Computed values

Within Stillinger-Weber (force field), ordered Cd0.75Hg0.25Se (P-43m, No. 215) is found to have an enthalpy of mixing ΔH_mix from the F-43m end members CdSe and HgSe of 0.082 meV atom⁻¹.